Calculated properties

Formula & Symmetry & Case & Functional & Remark & p-projected spin magnetization within the atom's PAW sphere [electrons] \\
\hline
monoclinic zirconium oxide & - & lead dopant on a zirconium site, charge -1, spin 1/2, about C1 symmetry, nucleus: O with 3 Zr at 2.10 to 2.22 Å and 1 Pb at 2.43 Å, 2.43 Å from the atom with the most spin & hybrid DFT (HSE06) & this charge is never the stable one & 0.038 \\
carbon & Fd$\bar{3}$m & magnesium–oxygen defect pair (Mg$_{C}$–O$_{C}$), charge -1, spin 1/2, about Cs symmetry, nucleus: O with 2 C at 1.42 Å and 1 Mg at 1.75 Å, part of the defect, 2.06 Å from the atom with the most spin & hybrid DFT (HSE06) & - & 0.057 \\
magnesia & Fm$\bar{3}$m & nitrogen–sodium defect pair (N$_{O}$–Na$_{Mg}$), charge -1, spin 1/2, about C4v symmetry, nucleus: N with 5 Mg at 2.10 to 2.12 Å and 1 Na at 2.21 Å, part of the defect and with the most spin & hybrid DFT (HSE06) & - & 0.523 \\
low quartz (silicon dioxide) & - & cadmium dopant on a silicon site, charge +1, spin 3/2, about C1 symmetry, nucleus: O with 1 Si at 1.59 Å and 1 Cd at 2.02 Å, 2.58 Å from the atom with the most spin & hybrid DFT (HSE06) & a lower, rearranged state exists & 0.065 \\
2H-aluminium nitride & - & oxygen–silicon defect pair (O$_{N}$–Si$_{Al}$), charge +1, spin 1/2, about Cs symmetry, nucleus: O with 3 Al at 1.82 Å, part of the defect, 2.6 Å from the atom with the most spin & hybrid DFT (HSE06) & this charge is never the stable one & 0.092 \\
tetragonal strontium titanium oxide & - & magnesium–hydrogen defect pair (Mg$_{Ti}$–H$_{i}$), charge 0, spin 1/2, about C1 symmetry, nucleus: O with 2 Ti at 1.92 to 2.05 Å and 2 Sr at 2.66 to 2.69 Å, 2.55 Å from the atom with the most spin & hybrid DFT (HSE06) & this charge is never the stable one; some of the distortion may be the host's own & 0.124 \\
argutite (germanium oxide) & - & zinc dopant on a germanium site, charge 0, spin 1, about Cs symmetry, nucleus: O with 2 Ge at 1.87 to 1.91 Å and 1 Zn at 1.97 Å, 3.07 Å from the atom with the most spin & hybrid DFT (HSE06) & - & 0.298 \\
zincblende boron nitride & - & sulfur–hydrogen defect pair (S$_{N}$–H$_{i}$), charge +1, spin 1/2, about Cs symmetry, nucleus: N with 4 B at 1.52 to 1.58 Å, 3.92 Å from the atom with the most spin & hybrid DFT (HSE06) & this charge is never the stable one & 0.008 \\
monoclinic hafnium dioxide & - & lutetium–copper defect pair (Lu$_{Hf}$–Cu$_{i}$), charge +1, spin 1/2, about C1 symmetry, nucleus: O with 1 Cu at 1.91 Å, 2 Hf at 2.11 to 2.18 Å and 1 Lu at 2.25 Å, 1.91 Å from the atom with the most spin & hybrid DFT (HSE06) & - & 0.077 \\
monoclinic gallia & - & lithium–zirconium defect pair (Li$_{Ga}$–Zr$_{Ga}$), charge 0, spin 1/2, on the Ga site with 4 O at a mean 1.84 Å and the Ga site with 6 O at a mean 2.00 Å, about C1 symmetry, nucleus: O with 3 Ga at 1.85 to 2.00 Å, 2.49 Å from the atom with the most spin & hybrid DFT (HSE06) & - & 0.119 \\
beta-trisilicon tetranitride & - & magnesium–oxygen defect pair (Mg$_{Si}$–O$_{i}$), charge -1, spin 1/2, about Cs symmetry, nucleus: O with 1 N at 1.34 Å and 1 Mg at 2.25 Å, part of the defect and with the most spin & hybrid DFT (HSE06) & - & 0.504 \\
sinoite (disilicon dinitride oxide) & - & aluminum–phosphorus defect pair (Al$_{Si}$–P$_{Si}$), charge +1, spin 1/2, about C1 symmetry, nucleus: N with 2 Si at 1.76 to 1.77 Å and 1 Al at 1.92 Å, with the most spin & hybrid DFT (HSE06) & - & 0.494 \\
zircon-type ZrSiO$_{4}$ & - & nitrogen–phosphorus defect pair (N$_{O}$–P$_{Si}$), charge +1, spin 1/2, about Cs symmetry, nucleus: O with 1 P at 1.54 Å and 2 Zr at 2.24 to 2.37 Å, 2.65 Å from the atom with the most spin, mean of 2 alike & hybrid DFT (HSE06) & - & 0.024 \\